Computed values

corundum (alumina), F-for-O substitution neighboring an Al vacancy (FO–VAl), charge -1, spin 1/2, about C1 symmetry, nucleus: Al with 6 O at 1.85 to 1.97 Å, 4.01 Å from the atom with the most spin / PBEsol on HSE06 geometries (remark: the isotropic part lacks core polarization) / ²⁷Al isotropic hyperfine coupling constant 5.57 MHz / axial hyperfine coupling constant b of ²⁷Al with A∥ = a + 2b 1.83 MHz
wurtzite aluminum nitride, N-on-Al antisite defect (NAl), charge -1, spin 1/2, about Cs symmetry, nucleus: Al with 4 N at 1.87 to 2.06 Å, 3.12 Å from the atom with the most spin, mean of 2 alike / PBEsol on HSE06 geometries (remark: the isotropic part lacks core polarization) / ²⁷Al isotropic hyperfine coupling constant 32.9 MHz / axial hyperfine coupling constant b of ²⁷Al with A∥ = a + 2b 2.73 MHz